We ran r²SCAN+rVV10 with HSE06 band edges on lanthanum on the molybdenum site (La_Mo) in 2H-moly disulfide (P63/mmc) (remark: this method missed its lab check) and found that its highest stable charge is 0.00 e.
When a nitrogen–vacancy defect pair (N_C–V_C) in β-carborundum (3C polytype, charge 0, spin 1/2, about Cs symmetry, nucleus: N with 3 Si at 1.79 to 1.80 Å, part of the defect, 3.63 Å from the atom with the most spin) is calculated with PBEsol on HSE06 geometries, the isotropic ¹⁴N hyperfine coupling a is -1.30 MHz, the axial ¹⁴N hyperfine coupling b (A∥ = a + 2b) is -0.05 MHz, the quadrupole coupling eQVzz/h of ¹⁴N is -1.81 MHz and the net spin on the atom (in its Voronoi cell) is -0.001 electrons.
We ran DD-RSH-CAM on phosphorus in an interstitial position (P_i) in hexagonal indium mononitride (remark: a lower state may be missing; the guest may have taken a host atom's site; this method missed its lab check) and found that its highest stable charge is 5 e.
When the reaction HCl* + O* → OH* + Cl* on Mo/Si-terminated tetragonal MoSi2(110) is calculated with optB88-vdW//rev-vdW-DF2 (remark: not checked against measurements), the reaction energy (each species adsorbed separately) is -0.82 eV.
When the reaction NH2(g) + H* → NH3(g) (abstraction by a radical) at a surface Al atom on H-covered AlN(0001) (H on three top atoms in four, 1.00 nm² cell) is calculated with r²SCAN+rVV10, the zero-point correction to the adsorption energy before reaction is 0.14 eV and the zero-point correction to the reaction energy (from the separated reactants to the separated products) is 0.21 eV.
When SiF2 on the TiN(111) surface passivated by a complete layer of NH where the next N layer would be (molecular adsorption, coverage 1.08 nm⁻²) is calculated with r²SCAN+rVV10 (remark: an idealized termination), the deformation energy of the surface is 3.10 eV, the deformation energy of the adsorbate is 0.01 eV, the interaction energy of the deformed adsorbate and surface is -5.75 eV, the nonlocal dispersion term of the adsorption energy is -0.25 eV, the zero-point energy change on adsorption is 0.11 eV and the highest harmonic wavenumber of the adsorbate is 913 cm-1.
When Ti-doped monoclinic Hf0.5Zr0.5O2 (P21/c) with 6.25% of cation sites substituted (fully relaxed, single Hf15Zr15Ti2O64 SQS) is calculated with DFT-LDA (remark: not checked against measurements), the shortest edge of the pseudocubic cell is 5.048 Å, the middle edge of the pseudocubic cell is 5.143 Å and the longest edge of the pseudocubic cell is 5.215 Å.
We ran r²SCAN+rVV10 on C2H4 on the hydroxylated (-111) facet of monoclinic-phase ZrO2 bearing 4.5 bridging OH nm⁻² (molecular adsorption, coverage 0.75 nm⁻²) and found that its shortest bond from adsorbate C to surface Zr is 3.00 Å, its largest change in C-C bond length on adsorption is 0.007 Å and its largest change in C-H bond length on adsorption is 0.003 Å.
When the third saddle point along the reaction path for Si–Ge bond rupture by HF in water-solvated SiF3-GeH3 (cluster model for SiGe) (3 further explicit waters, etchant at 1 mol/L, associative path; at this point: Si-O forms and 2 H transfers) is calculated with B3LYP-D4/C-PCM, the Si-Ge distance (bond to the leaving group) is 3.990 Å and the magnitude of the imaginary frequency is 522 cm-1.
When an ordered monolayer of the thiol C12H23F3S (R-SH → RS* + ½ H2, R = 12,12,12-trifluorododecyl) on clean Co(0001) is calculated with rev-vdW-DF2 (remark: this kind of calculation missed its lab check), the packing density with the lowest energy per molecule (out of 3.17, 3.81 and 4.76) is 3.17 molecules/nm².
When the gas-phase reaction ZrCp2Et2 → ZrCp2Et + Et is calculated with a collision-limit estimate on PBE0-D3(BJ) (remark: not checked against measurements), the log10 of an upper bound on the high-pressure rate constant in s⁻¹ (200 °C) is -2.6, the log10 of an upper bound on the high-pressure rate constant in s⁻¹ (300 °C) is 1.4 and the log10 of an upper bound on the high-pressure rate constant in s⁻¹ (400 °C) is 4.1.
We ran LAK on r²SCAN geometries on a Zn atom (bonded to 4 O; 3.40 Å from the defect) at an O vacancy holding one H (charge +1; as H on metal; the missing O was bonded to 2 In, 1 Ga and 1 Zn; nearest metals Ga at 2.0 Å, In at 2.0 Å, In at 2.5 Å, Zn at 2.8 Å and Zn at 3.5 Å) in amorphous InGaZnO4 of low density (4.75 g/cm³) (remark: such values missed their lab check; a learned potential made the glass) and found that its quadrupole coupling C_Q of ⁶⁷Zn is 23.6 MHz.
We ran transition-state theory on ωB97M(2)//ωB97M-V on the gas-phase reaction B(nPr)3 → BH(nPr)2 + propene (remark: not checked against measurements; the saddle lies below the separated products) and found that its log10 of the high-pressure rate constant in s⁻¹ (200 °C) is -1.0, its log10 of the high-pressure rate constant in s⁻¹ (300 °C) is 1.4 and its log10 of the high-pressure rate constant in s⁻¹ (400 °C) is 3.1.
We ran PBEsol (partly with r²SCAN force constants) + T-matrix and Boltzmann transport on tin on the aluminum site (Sn_Al) in zincblende aluminium antimonide (1E20 defects/cc, defect charge +1, free-carrier scattering off) (remark: the same calculation in r2SCAN missed its lab check on dopants that give free carriers; the defect's scattering is probably a little low) and found that its reduction of the lattice thermal conductivity at 300 K is 41 % and its added thermal resistivity at 300 K is 17 m K/kW.
When the dissociation of an isolated WHF5 molecule into WF5 and H⁻ upon capture of a free electron is calculated with PBE0-D3(BJ)//ωB97X-D3(BJ) (remark: not checked against measurements), the thermochemical threshold energy at 0 K is 1.38 eV.
We ran HSE06 hybrid DFT on V_O in a-In-Ga-Zn-O (In:Ga:Zn = 3:2:1) (simulation cell of 174 atoms, sample ID 6) (remark: a learned potential made the glass; not checked against measurements) and found that its long-range migration barrier from the deepest site (charge +2) is 1.48 eV.